DFT results

Q: What does HSE give for a thin (101)-oriented layer of Al$_{4}$PtGe (thickness t ≈ 14 Å (ordered-cell indices), Ga substitution at the outermost Al sites)?
A: The calculated band gap is 0.00 eV.

Q: What does GGA-PBEsol give for a (11$\bar{2}$0)-oriented Al$_{2}$Cu$_{3}$Co$_{2}$ surface [R3m] (d$_{slab}$ = 3.9 Å)?
A: The calculated band gap is 0.00 eV.

Q: What does GGA-PBEsol give for tin on the indium site (Sn$_{In}$) in ordered In$_{0.25}$Ga$_{0.75}$ [P4mm] (substituted fraction x = 1/8) (remark: doubtful)?
A: The electronic density of states near the Fermi level (within about 0.4 eV) is 0.372 states/eV per atom.

Task: estimate the GGA-PBEsol result for MnTiTe$_{8}$ [P422].
Answer: B$_{0}$ 33 GPa

Task: estimate the r²SCAN result for ZrCuSi2 [P4/nmm].
Answer: electronic density of states near the Fermi level (within about 0.2 eV) 0.407 states/eV per atom

Q: What does r²SCAN give for a (110)-oriented fergusonite NbLaO$_{4}$ surface (d$_{slab}$ = 14.6 Å)?
A: The electron affinity is 1.00 eV.

Q: What does MACE-MPA-0 (machine-learned potential) give for PdV$_{8}$ [I4/mmm]?
A: The B$_{0}$ is 187 GPa.

Q: What does OFR2 give for SnPtO4 [C2/m] (remark: doubtful)?
A: The effective mass of electrons is 2.00 mₑ.

Task: estimate the MACE-MPA-0 (machine-learned potential) result for a neutral Y vacancy in YFeSi [P4/nmm] (24-atom cell, from the pure elements).
Answer: E$_{f}$ 2.90 eV

Task: estimate the optB88-vdW result for an isolated sheet of TcAg$_{2}$Br$_{6}$ [R$\bar{3}$] (N = 2 layers).
Answer: electronic density of states near the Fermi level (within about 0.2 eV) 1.150 states/eV per atom

Q: What does GGA-PBEsol give for Ni$_{2}$IrTiGe$_{2}$ [P4mm]?
A: The electronic density of states near the Fermi level (within about 0.4 eV) is 0.929 states/eV per atom.

Task: estimate the GGA-PBEsol result for InZr$_{2}$ScN [P4/mmm].
Answer: electronic density of states near the Fermi level (within about 0.4 eV) 0.642 states/eV per atom

Task: estimate the PET-OMAD-S+D3(BJ) (machine-learned potential) result for an isolated sheet of GeGaSbSe [P3m1] (N = 2 layers).
Answer: cleavage energy 0.56 J/m2

Q: What does HSE give for Ca4PoTe3 [Pm-3m]?
A: The atomic volume is 33.1 Å^3/atom.

Q: What does MS-PBEl give for a neutral Ga vacancy in BaSrGa4O8 [P-31m] (42-atom cell)?
A: The cell spin magnetic moment is 3.001 Bohr magnetons and the largest atomic spin magnetic moment is 0.531 Bohr magnetons.

Task: estimate the GGA-PBEsol result for a (110)-oriented PtRhMo surface [I4mm] (d$_{slab}$ = 9.7 Å).
Answer: electronic density of states near the Fermi level (within about 0.2 eV) 1.068 states/eV per atom

Task: estimate the DFT-LDA result for a (100)-oriented NbYSi surface [P4/nmm] (d$_{slab}$ = 5.9 Å) (remark: doubtful: it includes the strain energy of another functional's geometry).
Answer: γ$_{surf}$ 2.16 J/m2

Q: What does r²SCAN give for a (010)-oriented Y$_{3}$LaS$_{6}$ surface [P2$_{1}$/m] (d$_{slab}$ = 7.9 Å)?
A: The ionization energy is 5.78 eV.

Task: estimate the r2SCAN+D3(BJ) result for a (100)-oriented SnAg$_{2}$Te$_{3}$ surface [Cmc2$_{1}$] (d$_{slab}$ = 20.2 Å).
Answer: electron affinity 4.35 eV

Q: What does SG4 give for a (001)-oriented TaO$_{2}$ surface [P2$_{1}$/c] (d$_{slab}$ = 10.1 Å)?
A: The electron affinity is 3.73 eV.

Q: What does GGA-PBEsol give for Al$_{2}$AuAgSc$_{2}$ [P3]?
A: The electronic density of states near the Fermi level (within about 0.4 eV) is 0.422 states/eV per atom.

Q: What does r²SCAN give for scandium on the copper site (Sc$_{Cu}$) in CuBC$_{4}$N$_{4}$ [P$\bar{4}$3m] (substituted fraction x = 1/4)?
A: The cell spin magnetic moment is 2 Bohr magnetons and the largest atomic spin magnetic moment is 0.551 Bohr magnetons.

Q: What does r²SCAN give for silver on the copper site (Ag$_{Cu}$) in Al$_{7}$Cu$_{2}$Hf$_{3}$ [C2/m] (substituted fraction x = 1/6)?
A: The electronic density of states near the Fermi level (within about 0.4 eV) is 0.334 states/eV per atom.

Q: What does HSEsol give for a (101)-oriented HfCuP$_{2}$ surface [P4/nmm] (d$_{slab}$ = 9.9 Å)?
A: The electronic density of states near the Fermi level (within about 0.2 eV) is 0.332 states/eV per atom.